Crystal & System & Theory & Remark & Result \\
\hline
clean Si(111)-2×2 with adatoms & reaction SiH3CH3(g) → SiH3* + CH3* (dissociative adsorption; SiH3 goes to the Si rest atom and CH3 to the Si adatom) at an adatom and the nearest rest atom (bare Si and bare Si), 1.54 nm² cell & r²SCAN+rVV10 & its k-points omit Γ, so the gap may be too wide & pre-reaction HOMO level of the slab relative to E$_{vac}$ -5.12 eV; vacuum-aligned lowest empty level of the slab before the surface reaction -4.34 eV \\
amorphous SiO$_2$ surface with a coverage of 4.1 OH/nm² & etch step (*O)Si(OH)3 + H3PO4(g) → *OH + Si(OH)3(OPO(OH)2)(g) (H3PO4 breaking the last Si-O back bond; once the site has reacted with 2 H2O), reaction site: Si, initial bonds to O: 1.61, 1.61, 1.63 and 1.65 Å, bond broken: 1.63 Å, cell area: 1.45 nm² & r²SCAN+rVV10 & one patch of a glass that a learned potential made; one site of one small amorphous model; the surface is metastable, as it has a lower form & vacuum-aligned highest occupied level of the product slab, free of gaseous products -8.00 eV; lowest unoccupied eigenvalue of the reacted slab, referenced to the vacuum level, with no gas-phase products present -1.55 eV; change in outward dipole moment per cell after the reaction step and removal of any gaseous product, relative to the surface before the step 0.15 e Å \\
aminated m-HfO$_2$(001) (initially 3.8 μ-NH$_2$ nm⁻² and 3.8 μ-OH nm⁻²) at an adsorbed HF coverage of 5.7 nm⁻² & A = 1.05 nm² per surface cell & HSE06//r²SCAN+rVV10 & a rebuilt layer, which a real surface needn't reach; the starting surface has a lower form & vacuum-referenced valence-band maximum (VBM) of the slab -5.65 eV; CBM of the slab vs. vacuum -0.65 eV \\
amorphous Si3N4 with 4.3 NH2 and 4.3 NH per nm² & etch step (*N)3SiF + HF(g) → (*N)2SiF2 + *NH (HF breaking the Si-N back bond), at the Si that starts bonded to F at 1.60, N at 1.73, N at 1.76 and N at 1.78 Å, whose 1.78 Å bond breaks, 1.16 nm² cell & r²SCAN+rVV10 & one patch of a glass that a learned potential made; one site of one small amorphous model; the surface is metastable, as it has a lower form & E$_{HOMO}$ (slab, before reaction, vs. vacuum) -4.91 eV; LUMO level of the slab before the etch step (E$_{vac}$ = 0) -1.03 eV; change in surface-normal dipole per cell at the TS vs. the pre-reaction surface (outward positive) -0.21 e Å; partial atomic charge (Hirshfeld) of the reacting N in the transition structure -0.29 e \\